First-principles data

PET-OMAD-S (machine-learned potential) run on Mg2Zn3S4Se (Imm2) finished: wavenumber of the lowest-lying optical phonon at the Brillouin zone centre (negative if imaginary) = 45.76 cm^-1
LAK run on RuNi₄Al₅ (P4/mmm), +1.5% uniaxial strain along [001] finished: DOS within ~0.2 eV of E_F = 0.448 states/eV per atom
PBEsol run on SrCaMgIn₇ (P-4m2) finished: DOS within ~0.4 eV of E_F = 0.332 states/eV per atom
r2SCAN run on In2GaBAs4 (I-42m) finished: V/N = 22.8 Å^3/atom
PBEsol run on YAgSe₂ (R-3m) finished: m_e* = 0.86 m₀
PBEsol run on BaHfP₂O₈ (P-3m1) (remark: without LO-TO splitting) finished: ω_max(Γ) = 1177 cm^-1
rev-vdW-DF2 run on YRu₂Zn₃ (P6/mmm) finished: computed band gap = 0.00 eV
HISS run on Y₃PdNiCuSi₃ (P-6), +2.4% biaxial strain in the (0001) plane finished: V/N = 18.1 Å^3/atom
GAM run on Mn2CoIn (F-43m), +3.6% biaxial strain in the (001) plane (remark: doubtful) finished: V/N = 16.2 Å^3/atom
PET-OMAD-S (machine-learned potential) run on SrY2S4 (P2/m) finished: bulk modulus B_0 = 50 GPa
PBEsol run on Ba₂HgP₂ (Cmc2₁) finished: m_e* = 0.16 m₀
MACE-MPA-0 (machine-learned potential) run on BaSiP2O8 (C2/m) finished: wavenumber of the lowest-lying optical phonon at the Brillouin zone centre (negative if imaginary) = 69.77 cm^-1